Computed values

HSE06//r²SCAN+rVV10 gives the removal of one surface atom as ZnCl2(g) on rearranged OH-bearing amorphous InGaZnO4 surface at an adsorbed HCl coverage of 1.7 nm⁻² (1.16 nm² cell) (remark: not checked against measurements; a rebuilt layer, which a real surface needn't reach; an upper bound; one patch of a glass that a learned potential made) a minimum removal energy over the sites sampled, any ligands coming from the surface of 3.72 eV.